Compound; Space group; Functional; Remark; Result
HfFeAl; Amm2; r²SCAN; -; ΔH_f -0.39 eV/atom
monoclinic Sn7CoZn8Ag16Te8S24; #8; r2SCAN+rVV10; the magnetic order is undecided; "maximum local magnetic moment 2.33 μB; spontaneous magnetization 0.03 T; spin polarization ratio at the Fermi energy (absolute value) 36 %; E(lowest non-FM order) − E(FM) 1 meV per magnetic atom"
orthorhombic AlAsO3; #62; r²SCAN; -; "mass per unit volume 5.05 g/cm^3; E_hull (compound itself excluded from the hull) 250 meV per atom; atomization energy per atom 5.04 eV/atom"
AgTeSe; P2/c; r2SCAN+rVV10; -; "shear modulus μ 17 GPa; tensile modulus 44 GPa"